Simulation summary

Task: estimate the DFT (r2SCAN) result for Si substituting for Al at the coincidence interface of Al3Sc(111) with Si-terminated 3C-SiC(111) (A = 1.16 nm² per solute, coincidence lattice of 4:13 surface meshes, azimuthal rotation 13.9°, SiC strained by 4.1% and 4.1%) (remark: not checked against measurements; an idealized interface, with no sites tried inside the SiC).
Answer: energy of the solute at its most stable segregation site minus that on a substitutional site in bulk Al3Sc -0.43 eV